Simulation summary

| Crystal | Case | Functional | Nearest-neighbor N-W distance (shortest) [angstrom] | Mean QTAIM charge of the N solute atoms [e] | Average volume of the Voronoi polyhedra around the N solute atoms [Å³] |
|---|---|---|---|---|---|
| nitrogen-containing 52.2° asymmetric Σ75 boundary with GB planes (3 -4 0) and (2 -11 10) in bcc tungsten | lowest-energy decoration found, 2.66 solute atoms per nm² | DFT (r2SCAN) | 1.97 | -1.52 | 11.6 |